Crystal  Space group  Case  Theory  E_vac − E_VBM [eV]
RhClI2  -  two-dimensional structure  LDA  5.60
orthorhombic ZnGeO3  Pnma, no. 62  (001) face, 10.0 Å film  SCAN+rVV10  7.35
monoclinic AuAsTe  C2/m, no. 12  (100) face, 5.7 Å film  r2SCAN  4.94
Rb2NbO3F  I4mm  (100) surface, 8.0 Å film  PBEsol  4.60
tetragonal Cd2OSe  I-42d, no. 122  (110) face, 3.9 Å film  HSE06  6.57
KCs4H5  -  (11-20)-oriented slab, about 9 Å thick (on the ordered crystal's own axes), with Tl for the outermost Cs  BEEF-vdW  4.17
orthorhombic Zn2NI  Pnma, no. 62  (100) face, 9.5 Å film  HSE06  6.39
rhombohedral TlLi2AsI6  R-3, no. 148  (11-20) face, 10.8 Å film  LDA  6.38
orthorhombic SnCaBa  Pnma, no. 62  (001) face, 4.8 Å film  PBEsol+D3(BJ)  1.17
tetragonal AlMg2NaSe4  I-42m, no. 121  (100) face, 12.6 Å film  BLYP+D3  5.11
tetragonal Cd4MgS3Te2  I-4m2, no. 119  (100) face, 6.5 Å film  TM  5.29
rhombohedral ZnCaAsH  R-3m, no. 166  (11-20) face, 6.1 Å film  PBEsol  4.13